Computed values

A (110)-oriented surface of tetragonal Ta-Ag compound Ta8Ag (space group I4/mmm, tetragonal) (13.6 Å thick film) was studied in EAM (force field), where its surface formation energy equals 2.16 J m-2.
rhombohedral Sb3Te2 (space group R-3m, rhombohedral) was studied in PET-OMat-S (machine-learned potential) (remark: doubtful: it relaxed to a cell whose proportions differ from the given one's by over 8%), where its GH equals 11.59 GPa, its modulus of elasticity (Hill average) equals 31.53 GPa, its elastic stiffness constant C11 equals 60.20 GPa, its elastic stiffness constant C12 equals 24.52 GPa, its elastic stiffness constant C13 equals 29.38 GPa and its elastic stiffness constant C33 equals 52.29 GPa.
A (010)-oriented surface of monoclinic Mo-Ir compound MoIr5 (space group C2/m, monoclinic) (7.7 Å thick film) was studied in DFT-r2SCAN, where its mean NN distance equals 2.605 Å, its height difference between the highest and lowest nuclei in the film equals 5.654 Å and its minimum interatomic distance equals 2.586 Å.
Sn substituting for As in FrAu2As (space group P21/m) (1 in 8) was studied in DFT-PBEsol, where its mean distance between the dopant and its 4 nearest neighbours equals 2.637 Å and its atomic volume change ΔΩ/Ω0 equals 0.129 %.
Within PET-MAD-S 1.6 (machine-learned potential), a (100)-oriented surface of orthorhombic Zn2HgS2Te (space group Imm2, orthorhombic) (6.0 Å thick film) is found to have a surface formation energy of 0.34 J m-2.
Within optB88-vdW, a (110)-oriented surface of tetragonal Sc-Hf-Zn-In compound ScHfZnIn (space group P4mm, tetragonal) (4.5 Å thick film) (remark: doubtful: it includes the strain energy of another functional's geometry) is found to have a surface formation energy of 1.51 J m-2.
monoclinic platinum sulfide (Pt2S3) (space group C2/m, monoclinic) was studied in optB88-vdW, where its DOS near EF (about ±0.4 eV) equals 0.244 states/eV per atom.
Within HISS, the (100) surface of TaNiP (space group Pnma) (6.0 Å film) is found to have a work function φ of 5.17 eV.
A Pb_Sb center (site 2 of 3) in orthorhombic lanthanum palladium gold antimonide (La2Pd3AuSb4) (space group C222, orthorhombic) (site fraction 1/12) was studied in DFT-PBEsol, where its substitution energy equals 0.56 eV.
Within r2SCAN+SOC, a neutral Zn-on-In antisite in ZrRhZnIn (space group F-43m) (32-atom cell, from the pure elements) is found to have an energy of formation of 0.39 eV.
Within DFT-HSE06, tetragonal Mg-Ho-Sn compound MgHoSn (space group I4/mmm, tetragonal) is found to have a calculated band gap of 0.00 eV.
CdHg3Se4 (space group I-42m) was studied in DFT-r2SCAN, where its calculated band gap equals 0.00 eV.
A (11-20)-oriented surface of rhombohedral sodium zirconium sulfide (NaZrS2) (space group R-3m, rhombohedral) (7.2 Å thick film) was studied in DFT-r2SCAN, where its surface formation energy equals 0.83 J m-2.
Within DFT-HSE06, a (10-10)-oriented surface of rhombohedral ThNF (space group R-3m, rhombohedral) (5.7 Å thick film) is found to have a surface formation energy of 1.44 J m-2.
A (110)-oriented surface of orthorhombic yttrium manganese silicide (YMn4Si2) (space group Cmmm, orthorhombic) (14.7 Å thick film) was studied in r2SCAN-L, where its work function φ equals 4.94 eV.
Within DFT-PBEsol, a (110)-oriented surface of tetragonal Fe-Co-Ni compound Fe3CoNi (space group P4mm, tetragonal) (3.5 Å thick film) is found to have a mean NN distance of 2.369 Å, a height difference between the highest and lowest nuclei in the film of 1.969 Å and a minimum interatomic distance of 2.304 Å.
A neutral Mo-on-Al antisite (site 2 of 4) in WMoCuAl9 (space group P312) (36-atom cell, from the pure elements) was studied in DFT-r2SCAN, where its energy of formation equals -0.26 eV.
Within DFT (LDA), a (111)-oriented surface of vacancy-ordered double perovskite Cs2TeBr6 (6.3 Å thick film) (remark: doubtful: it includes the strain energy of another functional's geometry) is found to have a surface formation energy of 0.11 J m-2.
trigonal HgAsP (space group P3m1, trigonal) was studied in DFT (LDA) (remark: doubtful: it includes the strain energy of another functional's geometry), where its E_form equals 0.12 eV per atom.
Within EV93, a slab model of the (0001) surface of Ca (~13 Å thick, outermost Ca replaced by La) is found to have a DOS near EF (about ±0.2 eV) of 2.420 states/eV per atom.
Within DFT-r2SCAN, Na substituting for Ba in BaCoSO (space group P21/m) (1 in 8) is found to have a total spin moment ms of the cell of 1 μ_B and a maximum atom-resolved spin moment of 2.532 μ_B.
Within DFT-r2SCAN, As substituting for Si (site 1 of 7) in SnSi13 (space group Imm2) (1 in 26) is found to have a substitution energy of 0.49 eV.
Within DFT-PBEsol, a (110)-oriented surface of tetragonal Ta-Mo compound Ta8Mo (space group I4/mmm, tetragonal) (13.9 Å thick film) is found to have a surface formation energy of 2.66 J m-2.
trigonal GeBiTe3 (space group P-31m, trigonal) was studied in r2SCAN+D3(BJ) (remark: doubtful), where its effective mass of electrons equals 0.19 m₀.